Computed values

* CaRhBi3 (Amm2): r2SCAN+rVV10 calculated VBM–CBM gap 0.00 eV